Task: estimate the r²SCAN+rVV10 result for the reaction P-O + HF → P-F + H-O of one molecule with one P-O bond in phosphosilicate glass (P/Si molar ratio 0.125, simulated as Si32P4O74) (for cleavage of one typical 1.55 Å bond between the P under attack (bound to 4 O) and the departing O (bound to 1 P and 1 Si, bond angle 147°)) (remark: the glass is a bond-switching model).
Answer: ZPE correction to the energy of the unreacted molecule next to the bond (relative to the free gas and bare glass) 0.06 eV and ZPE-corrected minus uncorrected reaction energy (both measured from the free gas and the empty glass) 0.11 eV

Q: What does r²SCAN+rVV10 give for the reaction Si-CH3 + HCl → Si-Cl + CH4 of one molecule with one Si-CH3 bond in porous organosilicate glass (SiCOH) with two methyl groups to three Si (modelled as Si27C18O45H54) (at one 1.84 Å bond picked for a low transition state, with the attacked Si bonded to O at 1.61, O at 1.63, O at 1.63 and C at 1.84 Å, and the leaving C to 3 H and 1 Si at angles of 111°, 111° and 112° to the bond) (remark: the glass is a bond-switching model)?
A: The ZPE correction to the energy of the unreacted molecule next to the bond (relative to the free gas and bare glass) is 0.05 eV, the zero-point correction to ETS, with the free gas and the empty glass as reference is 0.06 eV and the ZPE of products minus ZPE of reactants (free gas and empty glass as reactants, by-product removed to the gas phase) is 0.08 eV.

Task: estimate the r²SCAN+rVV10 result for the reaction Si-N + HBr → Si-Br + H-N of one molecule with one Si-N bond in amorphous hydrogenated silicon carbonitride (a-SiCN:H) containing 39 at.% hydrogen (Si36N22C28H54 model) (attack on Si with 1 H, 1 N and 2 C ligands, at one bond of length 1.76 Å selected for a low TS, leaving N bridging 3 Si at 112° and 128° relative to the bond) (remark: the glass is a bond-switching model; the molecule is no longer intact at the start).
Answer: ZPE correction to the energy of the unreacted molecule next to the bond (relative to the free gas and bare glass) 0.14 eV

Task: estimate the r²SCAN+rVV10 result for the reaction Si-O + HCl → Si-Cl + H-O of one molecule with one Si-O bond in FSG (SiOF) with 7 at.% F (modeled as Si36F8O68) (for one 1.62 Å Si–O bond chosen for its low-energy transition state, attacked Si coordinated by 4 O, leaving O by 2 Si, Si–O–Si angle 131°) (remark: the glass is a bond-switching model).
Answer: ZPE correction to the energy of the unreacted molecule next to the bond (relative to the free gas and bare glass) 0.05 eV and ZPE-corrected minus uncorrected reaction energy (both measured from the free gas and the empty glass) 0.14 eV

Task: estimate the r²SCAN+rVV10 result for the reaction Si-CH3 + H2O → Si-OH + CH4 of one molecule with one Si-CH3 bond in hydrogenated amorphous silicon-carbon alloy (a-SiC:H) with 42 at.% H (model composition Si40C44H60) (local environment of one bond selected as typical: 1.88 Å long, 1 H and 3 C on the attacked Si, 3 H and 1 Si on the outgoing C, whose other bonds lie at 109°, 111° and 115° to it) (remark: the glass is a bond-switching model).
Answer: ZPE correction to the energy of the unreacted molecule next to the bond (relative to the free gas and bare glass) 0.06 eV, zero-point correction to ETS, with the free gas and the empty glass as reference -0.04 eV and ZPE of products minus ZPE of reactants (free gas and empty glass as reactants, by-product removed to the gas phase) 0.01 eV

Q: What does r²SCAN+rVV10 give for the reaction Si-O + H2O → Si-OH + H-O of one molecule with one Si-O bond in BPSG (Si28B6P4O75 model, Si:B:P = 14:3:2) (attack at the Si of one SiO4 unit, 1.62 Å bond taken as typical, leaving O shared by 2 Si with a bridging angle of 143°) (remark: the glass is a bond-switching model)?
A: The ZPE correction to the energy of the unreacted molecule next to the bond (relative to the free gas and bare glass) is 0.09 eV and the ZPE-corrected minus uncorrected reaction energy (both measured from the free gas and the empty glass) is 0.10 eV.

Q: What does r²SCAN+rVV10 give for the reaction Si-N + NH3 → Si-NH2 + H-N of one molecule with one Si-N bond in amorphous SiOCN with 11% H (modelled as Si40O40N18C10H14) (at one 1.8 Å bond picked for a low transition state, with the attacked Si bonded to 1 O, 2 N and 1 C, and the leaving N to 3 Si at angles of 111° and 131° to the bond) (remark: the glass is a bond-switching model; other bonds change too)?
A: The ZPE correction to the energy of the unreacted molecule next to the bond (relative to the free gas and bare glass) is 0.16 eV.

Q: What does r²SCAN+rVV10 give for the reaction Al-O + NH3 → Al-NH2 + H-O of one molecule with one Al-O bond in amorphous HfAl2O5 (at one 1.79 Å bond picked as typical, with the attacked Al bonded to 4 O, and the leaving O to 1 Al and 2 Hf at angles of 120° and 128° to the bond) (remark: a learned potential made the glass; other bonds change too)?
A: The ZPE correction to the energy of the unreacted molecule next to the bond (relative to the free gas and bare glass) is 0.18 eV.